Computed values

r2SCAN gives a free-standing 3.14 nm thick (100) film of IrAl [Pm-3m] (21 atomic layers, both faces Al-terminated) (remark: not checked against measurements; magnetic here, unlike the bulk, perhaps spuriously) an excess energy with respect to bulk at 0 K with metallic aluminum as the reference for surplus atoms of 0.087 eV/atom and a 0 K surface excess energy per nominal area with a metallic Al reservoir for off-stoichiometric atoms of 1.64 J m-2.

LAK on r2SCAN geometries gives GaAs:Ge (F-43m, N_Ge = 8.1×10²⁰ cm⁻³, 3.7% of As sites) (neutral dopants arranged periodically, fixed undoped r2SCAN cell, without spin-orbit interaction) (remark: the same calculation in HSE06 missed its lab check) a doping-induced increase in optical bandgap of 0.346 eV, a hole optical mass of 0.430 mₑ and a Drude plasma frequency of 1.62 eV.

r2SCAN predicts that a Ga atom (neighbours O at 1.79, 1.83, 1.85 and 1.99 Å; nearest metal Ga at 2.72 Å; 3.15 Å from the defect) at an O vacancy (charge +2; the missing O was bonded to 2 In and 1 Ga; nearest metals In at 2.6 Å, In at 2.6 Å, Zn at 2.8 Å, In at 2.9 Å and Ga at 3.1 Å) in non-crystalline InGaZnO4 formed by cooling at 270 kelvin per picosecond (remark: such values missed their lab check; a learned potential made the glass) has a nuclear quadrupole coupling constant C_Q of ⁷¹Ga of 27.7 MHz and a quadrupolar asymmetry of 0.38.

transition-state theory on optB88-vdW//r2SCAN+rVV10 predicts that the reaction HfCl4 → HfCl3* + Cl* at a full inhibitor layer of hexanethiol (bound by HexSH → C6H13S* + ½ H2; 6.1 per nm²), less one molecule per cell, on clean W(110) (1.48 nm² supercell, gas pressure 10 Pa) (remark: not checked against measurements; from a constrained structure, not a true saddle; the inhibitors move aside, over an unknown barrier; the reference layer relaxed to a lower form; the top may be a constrained point on the way into the layer; with estimated vibrations) has a log10 of the site-normalised net rate (s⁻¹) at 150 °C, parallel reactions not considered of -14.3, a log10 of the site-normalised net rate (s⁻¹) at 250 °C, parallel reactions not considered of -11.6 and a log10 of the site-normalised net rate (s⁻¹) at 350 °C, parallel reactions not considered of -10.3.

rev-vdW-DF2//r2SCAN+rVV10 gives the reaction Ru(tmm)(CO)3 → C7H5O3Ru* + H* (by C-H scission; Ru(tmm)(CO)3 = tricarbonyl(trimethylenemethane)ruthenium) at a full inhibitor layer of butanethiol (bound by BuSH → C4H9S* + ½ H2; 5.7 per nm²), less one molecule per cell, on clean Ru(0001) (in-plane cell area 1.57 nm²) (remark: not checked against measurements; an unconfirmed saddle) a transition-state level, with the zero of energy at the separated reactants of 0.90 eV, a transition-state energy relative to the adsorbed state of 1.36 eV and a change in transition-state energy due to the inhibitor (inhibited − uninhibited, most favorable site on each) of 3.93 eV.

rev-vdW-DF2 with HSE06 band edges gives a titanium substitutional on tungsten in 2H-tungsten(IV) selenide (atoms exchanged with reservoirs of the pure elements) (remark: not checked against measurements) a formation energy with the Fermi level at midgap of -1.21 eV and a defect charge state q (EF at midgap) of -1 e.

RPBE predicts that a substitutional sulfur dopant in α-cobalt metal (remark: this method missed its lab check) has a minimum principal component of the elastic dipole tensor (positive = expansive) of 0.8 eV, a median of the three elastic dipole tensor eigenvalues (positive when the crystal tends to expand) of 2.1 eV and a largest principal value of the elastic dipole tensor (positive for lattice expansion) of 2.1 eV.

rev-vdW-DF2 predicts that a layer of atomic H on the stepped Ir(211) surface (9.6 H atoms/nm²) (remark: this method missed its lab check on pure metals) has a mean adsorption energy per H atom (H taken from gaseous ½ H2, negative if exothermic) of -0.65 eV.